First-principles data

## RuSbAs (Pmn2₁), (010) in-plane biaxial strain of -1%
PBE results
lattice constant a: 3.092 Å
lattice constant b: 6.527 Å
lattice constant c: 5.693 Å
density: 8.605 g/cm³
mean distance to the nearest neighbour: 2.531 Å
shortest distance from As to its first shell of neighbours: 2.472 Å
experimental value: unstrained RuSbAs (loellingite, Pnnm): density 8.45 g/cm³ (298 K)

## rutile nickel fluoride (P4₂/mnm)
PBE results
remark: not the ground state
magnetic moment: 0.0 μB per atom